Crystal  Space group  Method  Lattice parameter a [Å]  Lattice constant b [Å]  Cell parameter along the c axis [Å]  Calculated density [g cm⁻³]  Average nearest-neighbor distance [Å]
Pt$_{3}$Zn$_{3}$Ga$_{2}$  Pmm2  DFT-PBE  4.582  5.679  4.660  12.61  2.635